DFT results

With r2SCAN+rVV10, we obtain for Ba3Zn2Sb4 (C2/m) a rigidity modulus of 21.9 GPa, a Young's modulus of 55.1 GPa, a Poisson ratio of 0.26, a D_calc of 5.75 g/cm^3, a hydrostatic bulk modulus of 37.3 GPa and an A_U of 0.51.
With r2SCAN+U+rVV10, we obtain for RbLiMoCl6 (C2, No. 5) an on-site magnetic moment m_Mo of 1.44 Bohr magnetons.
Calculations on Sc7Pt2Te2 (Imm2, No. 44) with r²SCAN yield a saturation magnetization of 0.034 T and a degree of spin polarisation at the Fermi energy of 7 %.
With r²SCAN, we obtain for Sr2Ca2Pt3 (R-3m, No. 166) an elastic stiffness C11 of 83.3 GPa, an elastic stiffness C12 of 36.1 GPa, an elastic stiffness C13 of 34.7 GPa, an elastic stiffness C33 of 65.8 GPa, an elastic stiffness C44 of 27.5 GPa and an elastic stiffness C14 of 6.0 GPa.
Calculations on ZnInSbF6 (P3) with r2SCAN+rVV10 yield an average Bader volume of Zn of 9.1 Å³, an average Bader volume of In of 27.0 Å³, an average Bader volume of Sb of 18.5 Å³ and an average Bader volume of F of 15.0 Å³.
Calculations on LiScZrS4 (Imma, No. 74) with r²SCAN yield an electric field gradient (EFG) V_zz at lithium nuclei of -0.023 ×10²¹ V/m², an EFG asymmetry (Li) of 0.82, an absolute value of the nuclear quadrupole coupling constant of lithium of 0.022 MHz, a maximum lithium nuclear quadrupole resonance (NQR) frequency of 0.012 MHz, an electric field gradient (EFG) V_zz at scandium nuclei of 0.82 ×10²¹ V/m² and an EFG asymmetry (Sc) of 0.49.
With r2SCAN+U, we obtain for Li3WF7 (R3m, No. 160) a N_v at 300 K of 2.4e+21 cm^-3, an energy separation to the next valence band of the same spin of 0.00 eV and an absolute energy difference between the majority- and minority-spin VBMs of 2.91 eV.
With r2SCAN+rVV10, we obtain for Ba2Mg2Sb2O (P63/mmc) a band gap pressure coefficient of -19.9 meV/GPa, a theoretical bandgap volume deformation potential α_V of 0.90 eV, a theoretical change in the smallest direct energy gap per unit volumetric strain of 1.40 eV and a hydrostatic bulk modulus of 45.3 GPa.